formula; symmetry; functional; result
Al5CuTa2; P4/mmm, No. 123; DFT-PBE; "mass per unit volume 7.366 g/cm³; avg. NN distance r_NN 2.710 angstrom; unit cell dimension a 3.832 angstrom; c 8.600 angstrom; average Ta-site bond length (12 nearest neighbors) 2.824 angstrom"
BiAg2Sb; P-6m2, No. 187; DFT-PBE; "mass per unit volume 8.954 g/cm³; avg. NN distance r_NN 2.883 angstrom; unit cell dimension a 4.539 angstrom; c 5.679 angstrom; average Ag-site bond length (8 nearest neighbors) 2.945 angstrom"